[r2SCAN + a Boltzmann size-effect model] L12 NbRh3, single-crystalline, (111) top surface, in-plane current with I ⟂ [10-1], specularity parameter p = 0 at all surfaces (remark: not checked against measurements; its bulk resistivity comes from a calculation that missed its lab check): thin-film resistivity at 295 K (5 nm thick) = 18.0 μΩ cm, thin-film resistivity at 295 K (10 nm thick) = 13.5 μΩ cm, thin-film resistivity at 295 K (20 nm thick) = 11.0 μΩ cm
[r2SCAN+rVV10] fluorinated (-111) surface of monoclinic HfO2 with 18.3 F atoms per nm², reaction Hf(OCH3)2* + 2 F* → Hf vacancy + HfF2(OCH3)2(g) at a top Hf atom (originally bonded to already come out onto the surface, 6.3 Å from its site, and has 6 F), with surface reconstruction, 1.31 nm² surface cell (remark: not checked against measurements; includes a rearrangement of the surface; the surface has many rebuilt forms, and lower ones may exist; the surface is metastable, as it has a lower form): desorption energy of the etch product = 3.48 eV